According to PBEsol, a film, in (001) orientation, of Cu2Ti (about 9 Å thick (on the ordered crystal's own axes), with Ru for the outermost Cu) has an average DOS within approximately ±0.2 eV of the Fermi level of 0.804 states/eV per atom.
At the PBEsol level, a film, in (010) orientation, of SiTi (about 8 Å thick) shows an average DOS within approximately ±0.2 eV of the Fermi level of 0.851 states/eV per atom.
According to optB88-vdW, the HfN3Zr2(010) surface (space group C2/m, No. 12) (9.6 Å film) has an average DOS within approximately ±0.2 eV of the Fermi level of 0.367 states/eV per atom.
At the r2SCAN level, a film, in (001) orientation, of Ni2Pt (about 12 Å thick ({110} on the underlying cubic axes), with Ru for the outermost Ni) shows an average DOS within approximately ±0.2 eV of the Fermi level of 1.106 states/eV per atom, a spin polarisation in the vicinity of the Fermi level of -21.40 % and a largest atomic spin magnetic moment of 1.325 μB.
According to PBE, the NbSi4W(100) surface (space group C2/m, No. 12) (4.0 Å film) has an average DOS within approximately ±0.2 eV of the Fermi level of 0.872 states/eV per atom.
According to r2SCAN, the Sb2Ti(101) surface (space group I4/mcm, No. 140) (8.7 Å film) has an average DOS within approximately ±0.2 eV of the Fermi level of 0.596 states/eV per atom.
According to PBE, PPbSeY (space group P4/mmm, No. 123) has an average DOS within approximately ±0.2 eV of the Fermi level of 0.041 states/eV per atom.
According to PBEsol, the C2MoTa(11-20) surface (space group P-6m2, No. 187) (5.9 Å film) has an average DOS within approximately ±0.2 eV of the Fermi level of 0.688 states/eV per atom.
At the PBEsol level, ordered Hf0.2Ti0.8N (space group Immm, No. 71) shows an average DOS within approximately ±0.2 eV of the Fermi level of 0.393 states/eV per atom.
At the r2SCAN level, the Cu(001) surface (space group Fm-3m, No. 225) (10.7 Å film) (remark: doubtful) shows an average DOS within approximately ±0.2 eV of the Fermi level of 0.318 states/eV per atom.
According to WC, Co2FeNi (space group I-4m2, No. 119) has an average DOS within approximately ±0.2 eV of the Fermi level of 0.828 states/eV per atom, a Fermi velocity averaged over the Fermi surface of 3.178 10⁵ m/s, a spin polarisation in the vicinity of the Fermi level of -57.19 % and a largest atomic spin magnetic moment of 2.569 μB.
According to PBE, the CrHTi(110) surface (space group Amm2, No. 38) (7.5 Å film) (remark: doubtful) has an average DOS within approximately ±0.2 eV of the Fermi level of 0.846 states/eV per atom.
At the LDA (VWN) level, FeB-type SiZr shows an average DOS within approximately ±0.2 eV of the Fermi level of 0.268 states/eV per atom.
At the PBEsol level, a (010) film of FeSb2 (about 13 Å thick, with As for the outermost Sb) shows an average DOS within approximately ±0.2 eV of the Fermi level of 0.633 states/eV per atom, a spin polarisation in the vicinity of the Fermi level of -9.57 % and a largest atomic spin magnetic moment of 0.909 μB.
According to PBE, the SnTi2(11-20) surface (space group P63/mmc, No. 194) (7.0 Å film) has an average DOS within approximately ±0.2 eV of the Fermi level of 1.285 states/eV per atom.
According to PBE, the Al2NiTa(100) surface (space group I-4m2, No. 119) (3.8 Å film) (remark: doubtful) has an average DOS within approximately ±0.2 eV of the Fermi level of 0.539 states/eV per atom.
According to LDA, the (100) surface of TiAsTe (space group Immm) (3.5 Å film) (remark: doubtful) has an average DOS within approximately ±0.2 eV of the Fermi level of 0.339 states/eV per atom.
At the PBEsol level, the (110) surface of Zr2CN (space group P4/mmm) (6.9 Å film) (remark: doubtful) shows an average DOS within approximately ±0.2 eV of the Fermi level of 0.285 states/eV per atom.
According to PBE, the AsCoCuGa(010) surface (space group Pmn21, No. 31) (5.8 Å film) has an average DOS within approximately ±0.2 eV of the Fermi level of 0.764 states/eV per atom.
According to PBE, the FeNiSnZn(110) surface (space group P4mm, No. 99) (8.6 Å film) has an average DOS within approximately ±0.2 eV of the Fermi level of 0.559 states/eV per atom, a spin polarisation in the vicinity of the Fermi level of -23.50 % and a largest atomic spin magnetic moment of 2.677 μB.
According to PBE, AuBiTe4 (space group P2/m, No. 10) has an average DOS within approximately ±0.2 eV of the Fermi level of 0.381 states/eV per atom.
At the PBE level, CHf2N (space group Pmmn, No. 59) shows an average DOS within approximately ±0.2 eV of the Fermi level of 0.191 states/eV per atom.
At the LDA level, the N2TaZr(010) surface (space group C2/m, No. 12) (7.6 Å film) shows an average DOS within approximately ±0.2 eV of the Fermi level of 0.561 states/eV per atom.
At the WC level, CdNa2Pb (space group F-43m, No. 216) shows an average DOS within approximately ±0.2 eV of the Fermi level of 0.175 states/eV per atom and a Fermi velocity averaged over the Fermi surface of 7.487 10⁵ m/s.
At the r2SCAN level, the AlCHfNb(10-10) surface (space group P-3m1, No. 164) (8.3 Å film) shows an average DOS within approximately ±0.2 eV of the Fermi level of 0.551 states/eV per atom.
According to PBEsol, the TiAl3-type InPd3(100) surface (space group I4/mmm, No. 139) (6.1 Å film) has an average DOS within approximately ±0.2 eV of the Fermi level of 0.752 states/eV per atom.
At the PBEsol level, the NaCl-type STh(110) surface (4.0 Å film) (remark: doubtful) shows an average DOS within approximately ±0.2 eV of the Fermi level of 1.222 states/eV per atom.
At the LDA level, the Mo2OP2(0001) surface (space group R-3m, No. 166) (18.6 Å film) shows an average DOS within approximately ±0.2 eV of the Fermi level of 0.764 states/eV per atom.
According to PBEsol, the ordered Ta0.25Nb0.75N(11-20) surface (space group P-6m2, No. 187) (5.9 Å film) has an average DOS within approximately ±0.2 eV of the Fermi level of 0.668 states/eV per atom.
At the PBEsol level, the CGeSi2(11-20) surface (space group R3m, No. 160) (5.1 Å film) shows an average DOS within approximately ±0.2 eV of the Fermi level of 0.327 states/eV per atom.
According to PBEsol, the O4RuW(100) surface (space group Cmmm, No. 65) (6.8 Å film) has an average DOS within approximately ±0.2 eV of the Fermi level of 0.619 states/eV per atom.
At the PBEsol level, the GaMn(001) surface (space group P213, No. 198) (9.4 Å film) shows an average DOS within approximately ±0.2 eV of the Fermi level of 0.791 states/eV per atom, a spin polarisation in the vicinity of the Fermi level of -37.99 % and a largest atomic spin magnetic moment of 3.183 μB.